Calculated properties

Task: estimate the r2SCAN+rVV10 result for single Ga atom on freestanding 1H-MoTe₂ monolayer with an Te divacancy formed by removing the top and bottom Te atoms of one column (as adsorbed) (remark: this method missed its lab check).
Answer: out-of-plane distance from the centre plane of the sheet 2.59 angstrom

Task: estimate the r2SCAN+rVV10 result for the Co_W+O_Se complex, two substituents on neighbouring sites, in isolated free-standing monolayer 2H-WSe₂ (remark: such values missed their lab check).
Answer: trap level Et − Ev (−/2−) 2.02 eV, trap depth Ec − Et (−/2−) -0.31 eV and (-1/-2) transition level referenced to vacuum -3.33 eV

Q: What does HSE06 give for a defect pair of substitutional Be and substitutional O in diamond (carbon) (N↑ − N↓ equivalent to 0 μB at q = 0 and 1 μB at q = -1)?
A: The trap level Et − Ev (0/−) is 2.26 eV and the trap depth Ec − Et (0/−) is 3.03 eV.

Q: What does a mean-field microkinetic model on RPBE//rev-vdW-DF2 (worse than guessing on published processes) give for thermal ALD of NiAl on Al-terminated NiAl(100) from NiCp(NO), then AlH(CH3)2 (doses: 10 Pa for 2 s then 100 Pa for 10 s, with 5 s purges) (remark: this model missed its lab check; growth from the precursor alone may be false; the precursor already loosens a ligand as it lands; the model has no sink for the precursor's carbon, so any that stays limits growth; saturation is unsure, as dense layers rebuild the surface; no growth of NiAl, with solid AlN favoured; that may be false, as this functional puts deposition too far uphill; not yet steady)?
A: The net per-cycle Al growth at 100 °C is 0.064 atoms/nm² and the net per-cycle Ni growth at 100 °C is 0.00 atoms/nm².

Q: What does r2SCAN on HSE06 geometries give for Cr on Al's site in α-Al2O3 [R-3c] (charge -1, spin 2, about C1 symmetry, nucleus: Al with 6 O at 1.81 to 1.99 Å, 3.2 Å from the atom with the most spin)?
A: The ²⁷Al CQ is -3.27 MHz and the Voronoi spin population of the atom is 0.003 electrons.

Task: estimate the r2SCAN+rVV10 result for a wurtzite AlN(0001) capacitor with short-circuited W(110) electrodes (8 cation planes thick, bcc W strained to fit the film, abrupt single-domain model, polarized from bottom to top, with one N vacancy in the layer of cation plane 4 from the bottom, one per 42 Å², neutral cell, planes counted from the interface that the polarization points away from) (remark: not checked against measurements).
Answer: polar cation–anion off-centring along the film normal in cation layer 1 0.52 angstrom, polar cation–anion off-centring along the film normal in cation layer 2 0.52 angstrom, polar cation–anion off-centring along the film normal in cation layer 3 0.52 angstrom, polar cation–anion off-centring along the film normal in cation layer 5 0.63 angstrom, polar cation–anion off-centring along the film normal in cation layer 6 0.64 angstrom and polar cation–anion off-centring along the film normal in cation layer 7 0.64 angstrom

Task: estimate the harmonic transition-state theory on optB88-vdW//rev-vdW-DF2 result for the reaction Ru(CH2CHCHCH2)(PhEt)* + O* → Ru(CH2CHCHCH)(PhEt)* + OH* on Ru(0001) precovered with 5.0 O per nm² (1.59 nm² cell, PhEt: ethylbenzene) (remark: the same calculation in rev-vdW-DF2 missed its lab check on clean surfaces' barriers; a pose with a barely broken bond is lower; an adsorbed state may be short-lived; may be too fast, as any rise to the separated fragments isn't counted).
Answer: base-10 logarithm of the per-site forward rate constant in s⁻¹ at 200 °C and unit coverages -1.0, base-10 logarithm of the per-site forward rate constant in s⁻¹ at 300 °C and unit coverages 1.6 and base-10 logarithm of the per-site forward rate constant in s⁻¹ at 400 °C and unit coverages 3.3

Q: What does r²SCAN give for an O atom (bonded to 3 In; 3.77 Å from the defect) at interstitial H (charge -1; as H on metal; nearest metals In at 1.8 Å, Zn at 2.2 Å, In at 2.8 Å, In at 3.2 Å and In at 3.2 Å) in amorphous oxide with a metal composition of In:Ga:Zn = 10:1:1 (remark: not checked against measurements; a learned potential made the glass; usually not the lowest form at this charge; includes a lasting rearrangement of the glass; without the cell's charged background, about 0.2 eV higher per unit of positive charge; with the core hole its sign may differ)?
A: The initial-state O 1s binding energy relative to the average for oxygen in the defect-free film is -0.45 eV and the change in the atom's initial-state O 1s binding energy on introducing the defect is -0.31 eV.

Q: What does r²SCAN give for a free-standing [110] NW (diameter 1.71 nm) of titanium monoaluminide (TiAl) [P4/mmm] (hkl referred to the four-atom cell, 40 atoms/period (Al₂₀Ti₂₀)) (remark: not checked against measurements; magnetic here, unlike the bulk, perhaps spuriously)?
A: The formation energy per atom relative to the parent bulk crystal at 0 K is 0.473 eV atom⁻¹ and the (E − E_bulk)/A at 0 K (A the nominal surface area) is 2.01 J/m2.

Task: estimate the rev-vdW-DF2 on r2SCAN+rVV10 geometries result for one NO molecule in amorphous As2Se3 (at one cell's bottleneck, centred 1.83 Å from the nearest atom of the undisturbed glass, closest contact N to Se 2.56 Å) (remark: not checked against measurements; a learned potential made the glass; the search can miss sites where the gas takes an electron or reacts; a lower path may be missing).
Answer: overall permeation barrier along the optimal minimum-energy path (MEP) through the glass, referenced to the isolated gas species 0.43 eV and diffusion activation energy ED (maximum along the most favourable pathway through the glass, measured from the most stable site) 0.76 eV

Task: estimate the ωB97M-V/SMD//B3LYP-D4 result for HCl-induced Hf–O bond scission in HfF₃-OSi(OH)₃ (a cluster representing hafnium silicate) in water (extra explicit H2O: 3, etchant: 1 mol/L, preassociated, pathway: metal binds incoming ligand first) (remark: this method missed its lab check; in ωB97M-V/SMD it lies below a neighboring minimum, so is no barrier from that side; includes the metal's uptake of water; the metal may hold too few waters; forms with a further bridge, which can be much lower, were left out).
Answer: relative free energy of the second transition structure (H transfer) at 25 °C, with the sum of the isolated reactants set to zero -74.7 kJ mol⁻¹

Q: What does r²SCAN give for a Ga atom (bonded to 4 O; 3.08 Å from the defect) at an O vacancy holding one H (charge -1; as H on metal; the missing O was bonded to 1 In, 1 Ga and 1 Zn; nearest metals In at 1.8 Å, Zn at 2.1 Å, Ga at 2.3 Å, In at 3.2 Å and In at 3.3 Å) in amorphous In-Ga-Zn oxide (In:Ga:Zn = 2:3:1) (remark: such values missed their lab check; a learned potential made the glass; it may ionize in a larger cell; metals trap two of the electrons, and in HSE06 such forms are almost never as stable as charge +1; includes a lasting rearrangement of the glass)?
A: The C_Q(⁷¹Ga) is -16.1 MHz and the asymmetry parameter η of the electric field gradient tensor is 0.88.